First-principles data

Mg2Cd3STe4 [Cm]
functional: HSE06
calculated minimum direct band gap: 2.021 eV

ScGeBiTe4 [R3m, No. 160], two-dimensional crystal, number of layers: 1
functional: r2SCAN+rVV10
calculated minimum direct band gap: 1.042 eV

Cs2AuBr7 [I4/mmm], (100) surface, 15.9 Å film
functional: BLYP
calculated minimum direct band gap: 1.077 eV

(010)-oriented Zn3Cd2Se2Te3 surface [Cm, No. 8], 8.6 Å thick film
functional: HSE06
calculated minimum direct band gap: 2.418 eV

(11-20)-oriented PbGaIO6 surface [P312, No. 149], 5.2 Å thick film
functional: r²SCAN
calculated minimum direct band gap: 2.521 eV

(100)-oriented AlAgS2 surface [Pna2_1, No. 33], 16.4 Å thick film
functional: HSE06
calculated minimum direct band gap: 2.867 eV
measured: bulk AlAgS2 (chalcopyrite, I-42d): band gap 3.13 eV

(100)-oriented Be2SrPAs surface [I4mm, No. 107], 5.6 Å thick film
functional: r²SCAN
remark: doubtful: the gap is so narrow that the bands may be crossed or inverted
calculated minimum direct band gap: 0.112 eV

Al2GaIn3N6 [C2, No. 5]
functional: HSE06
calculated minimum direct band gap: 2.192 eV

Pb4SnS3Se2 [Cm], (010) surface, 4.2 Å film
functional: vdW-DF-cx
calculated minimum direct band gap: 1.690 eV

(001)-oriented Pd3Tl2Se4 surface [Fmmm, No. 69], 12.0 Å thick film
functional: HSEsol
calculated minimum direct band gap: 1.147 eV

(100)-oriented Zn4O3S surface [I-42m, No. 121], 9.6 Å thick film
functional: vdW-DF2
calculated minimum direct band gap: 0.244 eV

(010)-oriented Zn4CdS3Te2 surface [Imm2, No. 44], 6.1 Å thick film
functional: HSE06
calculated minimum direct band gap: 1.704 eV

(001)-oriented ZnSb2 surface [P2_1/c, No. 14], 4.3 Å thick film
functional: r²SCAN
calculated minimum direct band gap: 0.538 eV

Mo2SeTe3 [Cm, No. 8]
functional: HSE06
calculated minimum direct band gap: 1.422 eV
orientationally averaged effective hole mass (harmonic average): 1.231 mₑ

(11-20)-oriented ScNaS2 surface [R-3m, No. 166], 5.6 Å thick film
functional: HISS
calculated minimum direct band gap: 2.910 eV

PtSnO4 [C2/m, No. 12], two-dimensional crystal, number of layers: 1
functional: HSE06+D3
calculated minimum direct band gap: 3.883 eV
orientationally averaged effective hole mass (harmonic average): 1.526 mₑ

Hg2ZnTe3 [Cc], (010) surface, 20.3 Å film
functional: PBEsol
calculated minimum direct band gap: 0.397 eV

Zn3S2Te [P63mc]
functional: HSE06
calculated minimum direct band gap: 1.189 eV

(100)-oriented SnPb2SSe2 surface [Imm2, No. 44], 8.5 Å thick film
functional: HSEsol
calculated minimum direct band gap: 1.541 eV

(100)-oriented Ga2InP3 surface [C2, No. 5], 5.9 Å thick film
functional: HSE06
calculated minimum direct band gap: 1.205 eV

Zn2SrF6 [C2/m, No. 12]
functional: HISS
calculated minimum direct band gap: 8.355 eV

(100)-oriented BiAlSr2O6 surface [I4/m, No. 87], 11.1 Å thick film
functional: EV93
calculated minimum direct band gap: 0.609 eV

(010)-oriented Hg3Cd2S3Se2 surface [Imm2, No. 44], 4.2 Å thick film
functional: r2SCAN+D3(BJ)-ATM
calculated minimum direct band gap: 1.630 eV

Cd2SPo [I-42d], (110) surface, 6.7 Å film
functional: r²SCAN
calculated minimum direct band gap: 1.573 eV